| compound | symmetry | system | method | remark | ΔEf [eV] |
|---|---|---|---|---|---|
| CdZn3Se2Te2 | R3m | neutral Se vacancy (next to 4 Zn), 32-atom cell, from the pure elements | r2SCAN-L | doubtful: it includes the strain energy of another functional's geometry | 3.3 |
| ordered Ge0.6Si0.4 | I4_1/amd, tetragonal | neutral Si_Ge center (next to 4 Ge), Ge-rich environment, 30 atoms per supercell | r²SCAN | - | 0.0 |
| TiRuRhIn | F-43m | neutral In-on-Ti antisite, 32-atom cell, from the pure elements | SevenNet-l3i5 (machine-learned potential) | - | 1.2 |
| Sn2Si2Ge3 | P1 | neutral Ge vacancy (site 5 of 6), 42-atom cell, from the pure elements | SCAN+rVV10 | doubtful: it includes the strain energy of another functional's geometry | 2.8 |